Computed values

formula  system  theory  remark  log10 of the binding constant at 25 °C  standard Gibbs energy of reaction at 25 °C [kJ/mol]
the aqueous equilibrium [Al(H2O)6]³⁺ + C5H8NO2⁻ ⇌ [Al(C5H9NO2)(OH)(H2O)4]²⁺ + H2O  ligand, in any protonation state: L-prolinate  ωB97M-V/SMD//B3LYP-D4 with no outer waters  this method missed its lab check; the method's mean absolute error on like measurements is 8.1 log units  19.8  -112.9
solution-phase equilibrium C4H2O4²⁻ + [Ni(H2O)6]²⁺ ⇌ [Ni(C4H2O4)(H2O)5]⁰ + H2O (solvent: water)  ligand, in any protonation state: maleate  ωB97M-V/SMD//B3LYP-D4 with no outer waters  this method missed its lab check; the method's mean absolute error on like measurements is 8.1 log units  12.2  -69.6